Simulation summary

We ran transition-state theory on r²SCAN+rVV10 on bis(ethylcyclopentadienyl)ruthenium adsorbed on a full inhibitor layer of trimethylamine (bound by NMe3 → C3H8N* + ½ H2; 3.2 per nm²), less one molecule per cell, on bare Ru(0001) surface (10 Pa gas pressure, 1.57 nm² cell) (remark: not checked against measurements; with estimated vibrations) and found that its log10(θ) at adsorption-desorption equilibrium for the intact molecule, 250 °C, reactions ignored is -5.7. We ran r²SCAN+rVV10 on Sc-substituted Pbca Hf0.5Zr0.5O2 (antipolar orthorhombic), Sc/(all cations) = 6.25%, compensating O vacancy site fraction = 1.56% (on a (111) polar-phase template at -3% epitaxial strain, in its own energetically favored orientation, one Hf15Zr15Sc2O63 quasirandom configuration) and found that its effective coordination number of O is 3.4 and its average length of bonds to O is 2.114 Å. We ran ωB97X-D3(BJ) on the metathesis reaction TaI5(g) + SiH3N(CH3)2(g) → Ta(N(CH3)2)I4(g) + SiH3I(g) and found that its r(Ta–I) of the reacting bond in the first reactant is 2.61 Å, its Mayer bond order of the reacting Ta-I bond in the first reactant is 1.26, its Hirshfeld charge q_Ta in reactant 1 is 0.34 e, its length of the silicon–nitrogen bond that reacts in the second reactant is 1.72 Å, its Mayer bond order in reactant 2 of the Si–N bond involved in the reaction is 1.11 and its Hirshfeld charge on Si in the second reactant is 0.34 e. When the Mg_Si-C_O complex in low quartz (silica) (charge -1, spin 1/2, about C1 symmetry, nucleus: O with 2 Si at 1.59 to 1.63 Å, 2.87 Å from the atom with the most spin) is calculated with r²SCAN on HSE06 geometries, the eQV_zz/h at the ¹⁷O nucleus is -5.21 MHz and the spin density integrated over the atom's Voronoi cell is 0.021 electrons. We ran optB88-vdW//rev-vdW-DF2 on the bond scission of adsorbed CH2C(O)CHC(CH2)O that gives CH2C(O)CHC(CH)O* and H* on rhodium (211) (remark: the same calculation in rev-vdW-DF2 missed its lab check) and found that its activation energy from the adsorbed reactant is 0.69 eV. When a substrate-free layer, 0.61 nm thick, parallel to the (100) plane of scandium trialuminide (Al3Sc) (Pm-3m) (thickness 3 atomic layers, two Al-terminated surfaces, plus an ordered top-side F adlayer, areal density 6 at./nm²) is calculated with RPBE on rescaled r²SCAN geometries (remark: this method missed its lab check on elements' work functions), the mean work function φ (upper and lower surfaces) is 4.14 eV. When the reaction N-Hf(NH2)(NEtMe)2* + NH3 → N-Hf(NH2)2(NEtMe)* + HNEtMe (co-reactant's ligand exchange; following N-H* + Hf(NEtMe)4 → N-Hf(NEtMe)3* + HNEtMe and then N-Hf(NEtMe)3* + NH3 → N-Hf(NH2)(NEtMe)2* + HNEtMe; the grafted Hf is bonded to one NH and one NH2 of the surface) on β-Si3N4(0001) surface with 6.0 NH2/nm² and 6.0 NH/nm² (surface supercell of 1.50 nm²) is calculated with HSE06-D3(BJ)//r²SCAN+rVV10 (remark: r2SCAN+rVV10 missed its lab check on barriers), the energy barrier measured from the adsorbed state is 0.88 eV, the apparent barrier referenced to separated reactants is 0.28 eV, the reverse barrier height with respect to the products in their adsorbed state is 0.41 eV and the ΔE‡_overall, largest rise from any state to a subsequent one, desorption step included is 0.96 eV. When a C atom (bonded to F and 2 C, and to Mo of the surface) of intact adsorbed hexafluorobutadiene on pristine Mo(110) (θ = 0.89 nm⁻²) is calculated with r²SCAN ΔSCF on r²SCAN+rVV10 geometries (remark: not checked against measurements; at best metastable, as a reacted form is lower), the core-level C 1s binding-energy shift (relative to C bonded to 2 C and F in gaseous C4F6, after adding the adsorbate-free surface's work function) is -3.55 eV, the initial-state part of the C 1s shift (relative to C bonded to 2 C and F in gaseous C4F6, after adding the adsorbate-free surface's work function) is -0.14 eV and the final-state (screening) part of the C 1s shift (relative to C bonded to 2 C and F in gaseous C4F6, after adding the adsorbate-free surface's work function) is -3.41 eV. When the bond scission of adsorbed C2H5 that gives CH3CH* and H* on nickel (111) is calculated with harmonic transition-state theory on RPBE//rev-vdW-DF2, the log10 k_fwd (s⁻¹) at 200 °C is 9.1, the log10 k_fwd (s⁻¹) at 300 °C is 9.8, the log10 k_fwd (s⁻¹) at 400 °C is 10.3 and the log10 of the site-normalized backward rate constant in s⁻¹ at unit coverages, 300 °C is 7.4. We ran r²SCAN+rVV10//rev-vdW-DF2 on the reaction Ti(CH3)Cl3(g) + 9/2 [Al(CH3)2Cl]2(g) → Al3Ti(s) + 6 Al(CH3)Cl2(g) + 13 CH3(g) (remark: this method missed its lab check, putting depositions too far uphill) and found that its reaction energy without zero-point or thermal corrections is 27.05 eV, its Gibbs free energy of reaction at 200 °C and 1 bar partial pressure of each gas is 16.09 eV, its Gibbs free energy of reaction at 300 °C and 1 bar partial pressure of each gas is 14.11 eV and its Gibbs free energy of reaction at 400 °C and 1 bar partial pressure of each gas is 12.15 eV. When V_O defect in amorphous In-Zn oxide, In/Zn = 1/3 (averaged over sites, E_F = CBM, ½O2 reference) is calculated with HSE06 (remark: a learned potential made the glass; not checked against measurements), the charged-state formation energy (q = +2) is 2.83 eV. We ran RPBE//rev-vdW-DF2 on the reaction AlCl4* → AlCl3* + Cl* on Al-terminated θ-CuAl2(001) (remark: this method puts whole depositions too far uphill) and found that its reaction energy with each species adsorbed separately is -0.23 eV. We ran r²SCAN on HSE06 geometries on the O_i-O_i complex in bixbyite indium oxide (Ia-3) (charge +1, spin 1/2, about C1 symmetry, nucleus: In with 5 O at 2.06 to 2.20 Å, 3.02 Å from the atom with the most spin) (remark: the isotropic part lacks core polarization) and found that its indium-115 isotropic HFC constant is -43.6 MHz and its axial hyperfine parameter b for indium-115 (with A∥ = a + 2b) is 2.72 MHz. We ran PBEsol on interstitial Mn in HfO2 (Pca21) (in the lowest form on its migration path) (remark: a rival form or path lies close; not checked against measurements) and found that its relaxation volume in charge state 0 is 9.3 Å³. When the gas-phase reaction TiMe(NMe2)3 → TiMe(NMe2)2 + NMe2 is calculated with a collision-limit estimate on ωB97M-V//PBE0-D3(BJ) (remark: not checked against measurements; unsure, as CCSD(T) disagrees), the log10(k∞,max/s⁻¹) at 200 °C is -15.2, the log10(k∞,max/s⁻¹) at 300 °C is -8.9 and the log10(k∞,max/s⁻¹) at 400 °C is -4.5. When GaMe3 adsorbed on a free monolayer of WS2 (non-dissociative adsorption, θ = 0.72 nm⁻²) is calculated with r²SCAN+rVV10, the net Bader charge of the adsorbate is -0.02 e and the vacuum level shift ΔE_vac due to adsorption is 0.08 eV. We ran transition-state theory with Eckart tunneling on ωB97M-V//ωB97X-D3(BJ) on the gas-phase protolysis Rh(acac)3 + HCl → Rh(acac)2Cl + Hacac (Hacac: acetylacetone (enol), acac: acetylacetonate) (remark: this method missed its lab check on rates) and found that its log₁₀ reaction probability per collision (100 °C, high-pressure limit) is -17.1, its log₁₀ reaction probability per collision (200 °C, high-pressure limit) is -14.3, its log₁₀ reaction probability per collision (300 °C, high-pressure limit) is -12.5 and its log₁₀ reaction probability per collision (400 °C, high-pressure limit) is -11.2. We ran rev-vdW-DF2 on the reaction TaH(Cp)* → Ta(Cp)* + H* on N-terminated ε-TaN(10-11) (remark: this method puts whole depositions too far uphill) and found that its reaction energy with each species adsorbed separately is -0.08 eV. When the gas-phase reaction CH3NCHC(CH2)OH → CH2NCHC(CH2)OH + H is calculated with RPBE//PBE0-D3(BJ) (remark: not checked against measurements), the reaction enthalpy at 298 K is 318.9 kJ/mol. When WOF3 (P212121) is calculated with rev-vdW-DF2 (remark: not checked against measurements; open d shells are described poorly without a U), the ΔG_f at 200 °C (harmonic phonons) relative to solid W, O2(g) at 1 bar and F2(g) at 1 bar is -2.192 eV atom⁻¹, the ΔG_f at 300 °C (harmonic phonons) relative to solid W, O2(g) at 1 bar and F2(g) at 1 bar is -2.127 eV atom⁻¹ and the ΔG_f at 400 °C (harmonic phonons) relative to solid W, O2(g) at 1 bar and F2(g) at 1 bar is -2.062 eV atom⁻¹. We ran r2SCAN on wurtzite Al0.75Sc0.25N with Ge on 12.5% of the cation sites and compensating vacancies on 4.17% of the cation sites (stress-free, one quasi-random Al28Sc12Ge6N48 cell, uniform polarization reversal through the layered hexagonal structure) (remark: the same calculation in r2SCAN+rVV10 missed its lab check; real films switch at far lower fields) and found that its intrinsic coercive field from the maximum slope of the switching path, forward is 21.0 MV/cm and its intrinsic coercive field from the maximum slope of the switching path, backward is 21.9 MV/cm. When the H_i-Si_Al complex in corundum (alumina) (charge 0, C1 symmetry, atom: the defect's Si, with 1 H and 5 O as neighbours) is calculated with r2SCAN (remark: the structure may be metastable in r2SCAN), the Einstein frequency along the stiffest axis (all other atoms fixed) is 713 1/cm, the ν̃_E (intermediate-stiffness axis, all other atoms fixed) is 424 1/cm and the single-atom vibrational frequency in the softest direction with all other atoms frozen is 405 1/cm. We ran harmonic transition-state theory on optB88-vdW//rev-vdW-DF2 on the reaction Co(CH3NC(CH3)NCH2)(Me-amd)* → Co(Me-amd)* + CH3NC(CH3)NCH2* on Al/Co-terminated CoAl(110) (Me-amd: N,N'-dimethylacetamidinate) (remark: the same calculation in rev-vdW-DF2 missed its lab check on barriers; only an estimate, as no saddle converged) and found that its log10 k_fwd (s⁻¹) at 200 °C is 7.1, its log10 k_fwd (s⁻¹) at 300 °C is 7.9, its log10 k_fwd (s⁻¹) at 400 °C is 8.4 and its log10 of the site-normalized backward rate constant in s⁻¹ at unit coverages, 300 °C is 6.9. When an O atom (bonded to 2 In, 1 Ga and 1 Zn; 2.66 Å from the defect) at interstitial H (charge -1; as H on metal; nearest metals Ga at 1.7 Å, Ga at 1.8 Å, In at 2.7 Å, Zn at 3.0 Å and Ga at 3.3 Å) in a-In–Ga–Zn–O with cation ratio In:Ga:Zn = 2:1:2 is calculated with r2SCAN (remark: such values missed their lab check; a learned potential made the glass; usually not the lowest form at this charge), the C_Q(¹⁷O) is -2.53 MHz and the EFG tensor asymmetry is 0.27.